- 4H-SiC (space group P6_3mc, no. 186), vacant Si site, 4H polytype, charge -1, spin 3/2, on the hexagonal site of Si, about C3v symmetry, nucleus: Si with 4 C at 1.83 to 1.91 Å, 1.83 Å from the atom with the most spin, mean of 9 alike: DD-PBE0 on HSE06 geometries (remark: the isotropic part lacks core polarization) isotropic ²⁹Si hyperfine coupling a 8.08 MHz, axial ²⁹Si hyperfine coupling b (A∥ = a + 2b) -0.23 MHz
- amorphous InGaZnO_x (In/Ga/Zn molar ratio 4/1/1), Zn atom (bonded to 5 O; to 4 O without the defect; 3.11 Å from the defect) at interstitial H (charge -1; as H on metal; nearest metals In at 1.8 Å, In at 1.9 Å, Zn at 3.1 Å, In at 3.3 Å and Ga at 3.3 Å): r2SCAN meta-GGA (remark: such values missed their lab check; a learned potential made the glass; usually not the lowest form at this charge) quadrupole coupling C_Q of ⁶⁷Zn 33.5 MHz, field-gradient asymmetry η 0.35
- N4 Si3, primary knock-on nitrogen atom, single run in a 182-atom β-Si3N4 supercell at 0 K, 29.7 eV primary knock-on atom not on a threefold axis, with 3 Si nearest neighbours, launched along [-0.5 1 -0.5 -0.02], 62° from head-on with one of them, on a line missing the N atom 4.8 Å ahead by 0.0 Å: r²SCAN molecular dynamics kinetic energy of the struck atom (at 25.64 fs) 1.46 eV, kinetic energy of the struck atom (at 39.35 fs) 0.44 eV, kinetic energy of the struck atom (at 60.17 fs) 1.03 eV, kinetic energy of the struck atom (at 86.56 fs) 0.56 eV, kinetic energy of the struck atom (at 131.6 fs) 0.32 eV, kinetic energy of the struck atom (at 196.33 fs) 0.03 eV
- elementary step HCN* + * → CN* + H* on Ru(0001): harmonic transition-state theory on RPBE//rev-vdW-DF2 log10 of the forward rate constant in s⁻¹ (200 °C) 7.7, log10 of the forward rate constant in s⁻¹ (300 °C) 8.7, log10 of the forward rate constant in s⁻¹ (400 °C) 9.5, log10 of the backward rate constant in s⁻¹ (300 °C, per site at unit coverages) 6.0, log10 of the reaction probability per collision from the gas (300 °C) 0.0
- fluorinated monoclinic ZrO2(-111), with 18.0 F per nm², reaction Zr* + 4 F* + 4 HI(g) → Zr vacancy + ZrI4(g) + 4 HF(g) at a top Zr atom (originally bonded to already come out onto the surface, 6.4 Å from its site, and has 6 F), in a rebuilt form of the surface, 1.33 nm² cell: rev-vdW-DF2//r²SCAN+rVV10 (remark: r2SCAN+rVV10 missed its lab check on which materials etch; the surface has many rebuilt forms, and lower ones may exist; the surface is metastable, as it has a lower form) overall reaction energy per atom removed 3.33 eV
- Sc2Pd (space group Fd-3m), r2SCAN structure: r²SCAN + Boltzmann transport with a constant mean free path (remark: this method missed its lab check; it has a gap, or nearly one, in some functional, so may be no metal; the bands' parts of the mean Hall coefficient nearly cancel, so unequal scattering could change even its sign) ordinary weak-field Hall coefficient at 295 K (negative if electron-like) 1.66 ×10⁻¹⁰ m³/C
- polar orthorhombic (Pca21) Hf0.5Zr0.5O2 with Co on 3.12% of the cation sites and compensating vacancies on 1.56% of the O sites, stress-free, one quasi-random Zr16Hf15CoO63 cell: r²SCAN+rVV10 effective coordination number of Co 5.5, mean bond length of Co 2.109 Å, effective coordination number of Hf 6.7, mean bond length of Hf 2.128 Å, effective coordination number of Zr 6.7, mean bond length of Zr 2.143 Å
- reaction Ta(Cp)* + H* → Ta* + CpH* on Al-terminated Al3Ta(110): RPBE//rev-vdW-DF2 (remark: this method puts whole depositions too far uphill) reaction energy (each species adsorbed separately) 2.31 eV
- gaseous Cu(OAc) in the saturated vapor over solid Cu(OAc), chain-type crystal, SG P21/m, 4 f.u./primitive cell: PBE0-D4//rev-vdW-DF2 (remark: the same calculation in rev-vdW-DF2 missed its lab check on differences between like compounds; melting and decomposition are ignored; this method overstates metal-organics' vapor pressures, on average over tenfold; a free molecule has an imaginary mode) mole fraction (at the temperature where the vapor pressure is 1 Torr) 4.9e-13
- amorphous InGaZnO_x (In/Ga/Zn molar ratio 1/3/6), O atom (bonded to 1 Ga and 2 Zn; 3.61 Å from the defect) at interstitial H (charge +1; as a hydroxyl; nearest metals Zn at 2.4 Å, Zn at 2.5 Å, Zn at 2.5 Å, Zn at 2.6 Å and Ga at 2.8 Å): LAK on r²SCAN geometries (remark: such values missed their lab check; a learned potential made the glass) quadrupole coupling C_Q of ¹⁷O -4.25 MHz
- Si dangling bond (backed by three N) with added S near the interface of SiO2 on Si3N4, d_int = 2.0 Å (in a-Si3N4, from interface #1): r2SCAN meta-GGA (remark: one site in one model; the glass itself may hold the carrier; a lower structure may be missing; the passivant also bonds to other atoms; the same calculation in HSE06 missed its lab check) transition level above valence band of amorphous Si3N4 (+1/0) 0.14 eV
- Ge(OH)⁺ + H + 2e⁻ channel in electron ionization of gaseous GeH(OH): PBE0-D3(BJ)//ωB97X-D3(BJ) (remark: not checked against measurements) thermochemical threshold energy at 0 K 9.67 eV